[r²SCAN+U+rVV10] Cl6CoInTl in C2: occupied In 5s band center relative to the valence band maximum = -6.72 eV, In 5p orbital occupancy per atom = 1.4, Cl 3p orbital occupancy per atom = 5.5, occupied Cl 3p band center relative to the valence band maximum = -2.15 eV
[DFT-r2SCAN] CaGa2As2 in P2/m: occupied As 4p band center relative to the valence band maximum = -3.05 eV
[r²SCAN+rVV10] AlAs2KRb2 in Ibam: occupied As 4s band center relative to the valence band maximum = -9.64 eV, As 4p orbital occupancy per atom = 4.4, occupied As 4p band center relative to the valence band maximum = -1.40 eV
[r²SCAN+rVV10] KAg2IBr8 in P-1: occupied Br 4p band center relative to the valence band maximum = -2.10 eV
[r²SCAN+U] AgBr5CsNp in C2/c: occupied Np 5f band center relative to the valence band maximum = -0.44 eV, Br 4p orbital occupancy per atom = 5.5, occupied Br 4p band center relative to the valence band maximum = -2.48 eV
[r²SCAN+U+rVV10] Br8NaSn2V in P2/m: occupied Br 4p band center relative to the valence band maximum = -2.41 eV
[DFT-r2SCAN] Ba2LaAg5S6 in C2/m: occupied La 4f band center relative to the valence band maximum = -1.57 eV, S 3p orbital occupancy per atom = 5.1, occupied S 3p band center relative to the valence band maximum = -2.50 eV
[r²SCAN+rVV10] Bi7Br12Ir in R-3m: occupied Br 4p band center relative to the valence band maximum = -3.18 eV
[r²SCAN+rVV10] Ag2MgSe4Sn in I-4: occupied Se 4p band center relative to the valence band maximum = -2.69 eV
[r²SCAN+rVV10] K4Pu3S8Sb in R-3m: occupied Sb 5s band center relative to the valence band maximum = -8.22 eV, Sb 5p orbital occupancy per atom = 2.2, S 3p orbital occupancy per atom = 4.8, occupied S 3p band center relative to the valence band maximum = -2.88 eV
[r²SCAN+rVV10] CsLaMgTe3 in Cmcm: occupied Te 5s band center relative to the valence band maximum = -9.82 eV, Te 5p orbital occupancy per atom = 4.9, occupied Te 5p band center relative to the valence band maximum = -1.32 eV
[r²SCAN+rVV10] Cd2PSb3Sn2 in C2: occupied Sb 5s band center relative to the valence band maximum = -9.30 eV, Sb 5p orbital occupancy per atom = 3.8, occupied Sb 5p band center relative to the valence band maximum = -2.43 eV, P 3p orbital occupancy per atom = 4.1, occupied P 3p band center relative to the valence band maximum = -3.09 eV